compound	space group	system	functional	remark	result
Ba2STe	R3m	-	HSE12s	-	computed band gap 2.38 eV
CuGaGe	P4/nmm	-	GGA-PBEsol	-	resistivity times mean free path, ρλ (along c) 9.928 10⁻¹⁶ Ω m²
MgY<sub>2</sub>Rh	P4/mmm	-	LDA+SOC	doubtful	mean Fermi velocity 3.472 10⁵ m/s
LaIrNi	P-6m2	-	PET-OMat-S (machine-learned potential)	-	lowest optical phonon at the zone centre (negative if imaginary) 80.64 cm⁻¹
HGaO<sub>2</sub>	P1	fixed HFeO<sub>2</sub> cell	r²SCAN+rVV10	-	highest zone-centre vibration of the computed cell 3303 cm⁻¹
Pt<sub>2</sub>Si	I4/mmm	uniaxial strain ε = +2% along [001]	HSE06	-	lowest optical phonon at the zone centre (negative if imaginary) 126.9 cm⁻¹
BaCdAu<sub>2</sub>Zn	F222	-	GGA-PBEsol	doubtful: it relaxed to a cell whose proportions differ from the given one's by over 8%	bulk modulus 64 GPa
ZnNbCu<sub>4</sub>	F-43m	-	r²SCAN	-	density of states within about 0.2 eV of the Fermi level 0.763 states/eV per atom